First-principles data

We ran SevenNet-l3i5 (machine-learned potential) on Ba2LaTaO6 (P4/mmm) and found that its formation energy from the elements is -2.9 eV atom⁻¹.